First-principles data

- anatase-type TiO2(101) with a Ru(0001) overlayer: r2SCAN+rVV10 (remark: this method failed a lab check: a work of adhesion's change between two substrates) work of separation (WoS) 1.38 J/m², effective work of adhesion min(W_sep, 2γ_metal) 1.38 J/m², contact angle (CA) 125 degrees
- P-31m Ta2N(11-2-1) on Pna21 BeSiN2(100): r2SCAN+rVV10 (remark: this method failed a lab check: work of separation) work of interfacial separation 3.10 J/m²
- I-43d Cu15Si4(100) on Pmmn TaNi3(010): r2SCAN+rVV10 work of interfacial separation 4.25 J/m², closest atomic contact across the interface 2.20 Å, contact potential across the interface -0.0317 eV
- Fm-3m LiBr(110) on I-42d CuGaS2(103), fit 4: r2SCAN+rVV10 work of interfacial separation 0.491 J/m², closest atomic contact across the interface 2.37 Å, interfacial dipole shift -1.94 eV
- Pm-3m HoRh(110)/P6_3/mmc Ru(10-11), lattice match 4: r2SCAN+rVV10 work of interfacial separation 3.80 J/m², closest atomic contact across the interface 2.49 Å, contact potential across the interface -1.27 eV
- P4/nmm WO3(001)/C2/c BiVO4(010): r2SCAN+rVV10 work of interfacial separation 0.450 J/m², closest atomic contact across the interface 2.57 Å, interfacial dipole shift -0.764 eV
- Fm-3m NaI(110)/R-3m KLaO2(10-14): r2SCAN+rVV10 work of interfacial separation 0.316 J/m², closest atomic contact across the interface 2.28 Å, interfacial dipole shift 0.755 eV
- I4/mmm Sr2TiO4(001)/P6_3/mmc MoSe2(0001): r2SCAN+rVV10 work of interfacial separation 0.435 J/m², closest atomic contact across the interface 3.23 Å, interfacial dipole shift -0.670 eV
- R3m CsGeI3(11-20)/C2/m BaBiO3(111): r2SCAN+rVV10 work of interfacial separation 0.744 J/m², closest atomic contact across the interface 1.79 Å, interfacial dipole shift 0.839 eV
- P4/mmm PdHg(110)/P6_3/mmc Ti(10-11), lattice match 4: r2SCAN+rVV10 work of interfacial separation 3.62 J/m², closest atomic contact across the interface 2.59 Å, contact potential across the interface 0.557 eV
- R-3m NaInS2(10-14) on Pnma LaLuO3(100): r2SCAN+rVV10 work of interfacial separation 0.899 J/m², closest atomic contact across the interface 2.15 Å, interfacial dipole shift 0.540 eV
- Im-3m Nb(100)/P2_1/c GeS2(001): r2SCAN+rVV10 (remark: this method failed a lab check: work of separation) work of interfacial separation 4.10 J/m²
- Fm-3m PbS(100)/Pm-3m BaSnO3(100): r2SCAN+rVV10 work of interfacial separation 1.67 J/m², closest atomic contact across the interface 2.55 Å, interfacial dipole shift -0.131 eV
- P63mc MoN(11-20) on I41/amd ZrSiO4(110): r2SCAN+rVV10 (remark: this method failed a lab check: work of separation) work of interfacial separation 1.41 J/m²
- Cmc2_1 Al4CO4(010)/Pnma SnS(100): r2SCAN+rVV10 work of interfacial separation 0.286 J/m², closest atomic contact across the interface 2.80 Å, interfacial dipole shift -0.261 eV
- C2/m Gd3BiO3(20-1) on Fm-3m CaO(100): r2SCAN+rVV10 work of interfacial separation 0.584 J/m², closest atomic contact across the interface 2.26 Å, interfacial dipole shift 2.41 eV